Calculated properties

At the r2SCAN+rVV10 level, a surface Zn atom (bonded to 3 O, and to S of the adsorbate; 0.2 Å above the adsorbate-free surface's top heavy atom) beside reacted EtSH (split into C2H5S (on Zn) and H (on O)) on pristine (10-10)-oriented slab of wurtzite-phase ZnO (coverage 0.75 per nm²) (remark: other products may be lower) shows a shortest Zn–O bond length of 1.90 Å, a largest bond length d(Zn–O) of 2.07 Å and a surface–adsorbate Zn–S bond length of 2.26 Å.